Calculated properties

boron nitride (#187), uniaxially strained by +1% along [1-100] | DFT (LDA) (remark: doubtful) | mean electron effective mass: 0.78 electron masses
Cu2HgSiS4 (I-42m), at 2 GPa | OFR2 | mean electron effective mass: 0.15 electron masses
LaSeH (P-6m2) | BEEF-vdW | mean electron effective mass: 0.45 electron masses
Ge2SnSiO8 (#47), uniaxially strained by +2% along [001] | DFT-r2SCAN | mean electron effective mass: 0.27 electron masses
La2AlLuO6 (#6), uniaxially strained by -1% along [001] | DFT-PBEsol (remark: doubtful: the result may have an error that comes from the set-up or the analysis) | mean electron effective mass: 0.53 electron masses
indium phosphate (#180) | WC | mean electron effective mass: 0.50 electron masses
Br3F (#36), pressurized to 4 GPa | HSE06+D3 | mean electron effective mass: 0.49 electron masses
Li2CaMgI6 (#146) | vdW-DF (remark: doubtful) | mean electron effective mass: 1.41 electron masses
WO3 (Pm-3m), at 20 GPa | GLLB-SC (remark: doubtful) | mean electron effective mass: 0.34 electron masses [measured: WO3 (P21/c) at ambient pressure: electron mass 0.9 m_e (298 K, approximate value)]
SnCd5SeTe5 (#6) | DFT-r2SCAN | mean electron effective mass: 0.32 electron masses
scandium phosphate (#63) | DFT-PBEsol | mean electron effective mass: 1.25 electron masses
Na4K2I5Cl (#12), shear strain of +3.6% between the [010] and [001] directions | DFT-HSE06 | mean electron effective mass: 0.32 electron masses